Computed values

Formula, Space group, Case, lab value, Functional, Remark, Result
WRu, Pmma, cell parameters taken from WPt, -, MS-PBEl, -, density of states within about 0.2 eV of the Fermi level 1.214 states/eV per atom; mean Fermi velocity 3.484 10⁵ m/s
AgAuSn4Bi6, P1, -, -, LDA, -, density of states within about 0.4 eV of the Fermi level 0.261 states/eV per atom
Mo3TeS8, R-3m, -, -, rVV10, -, density of states within about 0.4 eV of the Fermi level 0.613 states/eV per atom; spin polarisation near the Fermi level 14.24 %; highest zone-centre vibration of the computed cell 330.9 cm⁻¹; largest spin moment on one atom 0.601 μB
CsBrF2, Pnnm, "+1.5% biaxial strain in the (010) plane, other dimensions held", -, PBEsol, -, lowest optical phonon at the zone centre (negative if imaginary) 25.59 cm⁻¹; mean electronic relative permittivity 2.333; long-wavelength refractive index (mean over directions) 1.527
SnHg2ZnS4, I-42m, -, -, r²SCAN, without LO-TO splitting, highest zone-center phonon 295 cm⁻¹
Cd5NiO6, C2/m, -, -, HISS, -, magnetic moment 0.17 μB per atom
HfZr2Au, P4/mmm, -, -, HISS, -, volume 21.5 Å³ per atom
NiIn4, Pm-3m, -, -, HSE06, -, density of states within about 0.2 eV of the Fermi level 0.420 states/eV per atom
ordered NbW0.5Mo0.5, P4mm, -, -, r²SCAN, -, resistivity from phonons at 300 K (in the basal plane) 4.779 μΩ cm; resistivity from phonons at 300 K (along c) 5.416 μΩ cm; electron-phonon coupling constant λ 0.276; electrons' mean free path at 300 K 15.29 nm
ordered Mg0.4Zn0.6Se, R3m, -, -, PBEsol, -, shear modulus (Hill average) 20.91 GPa; Young's modulus (Hill average) 55.86 GPa; elastic constant C11 87.93 GPa; elastic constant C12 43.89 GPa; elastic constant C13 35.93 GPa
SrCuCl4, I4/mcm, -, -, HSEsol, not the ground state, largest spin moment on one atom 0.633 μB
HfPt2Si2, I4/mmm, -, -, r²SCAN, -, formation energy -0.76 eV per atom
Ca3SbBr3, Pm-3m, -, -, DD-RSH-CAM, -, theoretical band gap 3.20 eV
ZrTeS4, P2/m, +3.6% shear strain between [100] and [010], -, LDA, -, energy relative to the unstrained cell 1.275 meV/atom; shear stress 0.510 GPa
stannite Cu2ZnSiTe4, I-42m, -, "band gap = 1.47 eV (stannite, 300 K, direct)", PBEsol, -, theoretical band gap 0.20 eV
RbIrSe2, R-3m, on the lattice of KIrSe2, -, PET-OMat-S+D3(BJ) (machine-learned potential), without LO-TO splitting, highest zone-center phonon 227 cm⁻¹